{"compound": "MoNiP2", "space_group": "P6_3/mmc", "system": "relaxed using the r2SCAN functional", "method": "DFT-PBEsol", "ballistic conductance per unit area across the (0001) plane [×10¹⁵ S/m²]": 0.380, "ballistic conductance per unit area across the (10-10) plane [×10¹⁵ S/m²]": 0.383, "ballistic conductance per unit area across the (11-20) plane [×10¹⁵ S/m²]": 0.375, "ballistic conductance per unit area across the (10-11) plane [×10¹⁵ S/m²]": 0.387}